phosphorus substituted for cobalt at the Σ11 (113)[1-10] symmetrical tilt grain boundary in fluorite-structured CoSi2, Co-site substitution at the site of greatest compression, GB area per solute 0.94 nm² by r2SCAN (remark: not checked against measurements) → solute segregation energy, referenced to a substitutional site in bulk CoSi2 (negative values favour segregation) 1.85 eV
Si substituting for Co at the coincidence interface of Si-terminated CoSi2(111) with N-terminated WC-type TaN(0001), one antisite atom per 0.86 nm², 7:12 coincidence of surface cells, 10.9° rotation, TaN strained by -2.2% and -2.2% by RPBE (remark: not checked against measurements; an idealized interface, with no sites tried inside the TaN; a lower structure may exist; the clean interface may be only metastable) → solute segregation energy to the energetically preferred site from a substitutional site in bulk CoSi2 (negative if bound) -1.01 eV